MoS₂Se₂Ti [P3m1, No. 156] | rVV10 | electronic DOS in a window of about ±0.4 eV centered on the Fermi energy 0.324 states/eV per atom